Hf5Co2Sb (space group Fmmm), Hf_{Co}⁰ center, 32-site supercell, all Δμ = 0 relative to the elemental phases by vdW-DF2 (remark: doubtful: it includes the strain energy of another functional's geometry) -> energy of formation 2.88 eV
fluorite-type PtSn2, (110)-oriented surface, t_film = 11.4 Å by vdW-DF3-opt1 -> E_vac − E_F 4.63 eV
HfAuIn (space group Cmcm), Zn substituting for Au, 1 in 10 by HSE06 -> DOS near E_F (about ±0.4 eV) 0.299 states/eV per atom
NbIr5 (space group P2/m) by r²SCAN -> elastic-constant Debye temperature T_D 440.3 K
W2Mo9 (space group C2/m), (001) surface, 10.9 Å film by GGA-PBEsol -> theoretical VBM–CBM gap 0.00 eV
Fe2O3 (space group R-3c), Ti_{Fe} center, 1 of 16 replaced by GGA-PBEsol -> spin polarization ratio near the Fermi energy -74.61 %, total spin magnetic moment of the cell 14 μ_B, maximum atom-resolved spin moment 0.972 μ_B
Ru3IrCu2Al6 (space group P4mm), Ru_{Al}⁰ center (site 4 of 6), 48-atom host supercell by r²SCAN+SOC -> DOS near E_F (about ±0.4 eV) 0.474 states/eV per atom
FrLiZnPo2 (space group I-4m2), (100)-oriented surface, t_film = 4.6 Å by r²SCAN+D3(BJ)-ATM -> valence band maximum below the vacuum level 4.64 eV
NiCu2Al4 (space group I4/mmm), V_{Cu}⁰ center, 28-atom host supercell by OFR2 -> DOS near E_F (about ±0.4 eV) 0.267 states/eV per atom
TiV2Si6 (space group C222) by GGA-PBEsol -> DOS near E_F (about ±0.4 eV) 0.379 states/eV per atom
Y6BiSb2O6 (space group Fmmm) by MACE-MPA-0 (machine-learned potential) -> heat of formation -2.78 eV/atom
CsOsNO3 (space group Pnma), F_{O} center (3-fold site), 1 of 12 replaced by GAM -> total spin magnetic moment of the cell 1 μ_B, maximum atom-resolved spin moment 0.543 μ_B
BaSr2SnO (space group P4/mmm) by r²SCAN -> density 5.083 g cm⁻³, nearest-neighbor distance averaged over all atoms 2.841 Å, unit cell dimension a 5.221 Å, mean separation ⟨d⟩ between strontium and its 2 closest neighbors 2.610 Å
ZrNb4Mn5 (space group P4/mmm), (110)-oriented surface, t_film = 4.3 Å by HSE06 (remark: doubtful: it includes the strain energy of another functional's geometry) -> surface energy per unit area 1.48 J m⁻²
Ti4Ir2Co (space group R-3m), (0001)-oriented surface, t_film = 13.8 Å by HSE06 -> net magnetic moment μ 0.16 μB/atom
Mg3Se2Te (space group Cc), Sb_{Te} center, 1 of 8 replaced by GGA-PBEsol -> ΔE_sub 2.39 eV